Calculated properties

Calculations on an O atom (bonded to 1 In and 2 Ga; 3.08 Å from the defect) at an O vacancy holding two H (charge +2; as one H on metal and a hydroxyl; the missing O was bonded to 1 In, 1 Ga and 1 Zn; nearest metals Zn at 1.9 Å, Ga at 1.9 Å, In at 2.3 Å, Ga at 3.3 Å and In at 3.7 Å) in amorphous In-Ga-Zn-O (In:Ga:Zn = 3:2:1) with DFT-r2SCAN (remark: such values missed their lab check; a learned potential made the glass) yield a quadrupole coupling C_Q of ¹⁷O of 5.17 MHz and a field-gradient asymmetry η of 0.36.